Task: estimate the Boltzmann equation in r2SCAN+rVV10 result for rhombohedral FeF$_{3}$ (space group No. 167) (remark: without scattering by spins).
Answer: r2SCAN Boltzmann-transport lattice thermal conductivity anisotropy (highest/lowest direction) at 300 K 1.56, smallest eigenvalue of the κ$_{L}$ tensor at 300 K (r2SCAN-BTE) 6.48 W/mK, Tr(κ$_{L}$)/3 at 300 K from DFT (r2SCAN) and the Boltzmann transport equation 7.70 W/mK and orientationally averaged lattice contribution to the thermal conductivity for a crystallite size of 20 nm at 300 K (vdW-corrected r2SCAN) 4.26 W/mK

Q: What does DD-r2SCANH with spin-orbit coupling give for rhombohedral KZn4Sb3O12 (space group R3, #146)?
A: The calculated band gap is 4.95 eV.